PET-MAD-S 1.6 (machine-learned potential) gives wurtzite InP (-1% axial strain in the [0001] direction) a strain energy per atom of 0.898 meV atom⁻¹ and an applied uniaxial stress (σ > 0 for tension) of -1.117 GPa.

SevenNet-0 (machine-learned potential) predicts that β-Ta (space group P4_2/mnm) (ε_biax = +1% in the (001) plane, all other strains zero) has a strain energy per atom of 4.883 meV atom⁻¹ and a direction-averaged in-plane stress σip (positive for tension) of 4.063 GPa.

rigid-ion Morse (force field) gives cubic perovskite TiSrO3 ((001) in-plane biaxial strain of +2%) a strain energy per atom of 7.256 meV atom⁻¹ and a direction-averaged in-plane stress σip (positive for tension) of 4.664 GPa.

PET-OMat-S+D3(BJ) (machine-learned potential) predicts that Al2In5PAs6 (space group Imm2) ((001) in-plane biaxial strain of -1.5%) has a strain energy per atom of 3.021 meV atom⁻¹ and a direction-averaged in-plane stress σip (positive for tension) of -1.248 GPa.

RPBE+D3 predicts that wurtzite AlSb (space group P6_3mc) (-2.25% axial strain in the [0001] direction) has a strain energy per atom of 5.229 meV atom⁻¹ and an applied uniaxial stress (σ > 0 for tension) of -2.420 GPa.

MACE-MPA-0 (machine-learned potential) gives a sheet of HfSTe (+1% biaxial strain in its plane) a strain energy per atom of 1.597 meV atom⁻¹ and a mean in-plane stress (σxx + σyy)/2 (negative in compression) of 0.596 N/m.

SevenNet-0 (machine-learned potential) gives PbTeO3 (space group P2_1/m) (+2% strain along the [010] axis, no transverse cell relaxation) a strain energy per atom of 1.770 meV atom⁻¹ and an applied uniaxial stress (σ > 0 for tension) of 1.535 GPa.

PBE predicts that lonsdaleite Ge ([1-100]–[0001] shear strain: +1.5%) has a strain energy per atom of 0.606 meV atom⁻¹ and a shear component of the stress tensor of 0.529 GPa.